First-principles data

Within r²SCAN, a Ga atom (with a share of the trapped electrons; neighbours O at 1.82, 1.91 and 1.92 Å; nearest metal Zn at 2.34 Å; 4.51 Å from the defect) at interstitial H (charge -1; as a hydroxyl; nearest metals Ga at 2.4 Å, Zn at 2.5 Å, Ga at 2.5 Å, Zn at 2.7 Å and Zn at 2.8 Å) in melt-quenched amorphous InGaZnO4 (quench rate 3 K/ps) (remark: a learned potential made the glass; it may ionize in a larger cell; metals trap two of the electrons, and in HSE06 such forms are almost never as stable as charge +1; includes a lasting rearrangement of the glass) is found to have a change in atomic-sphere s occupancy Δns (same atom, with the defect minus without) of 0.12.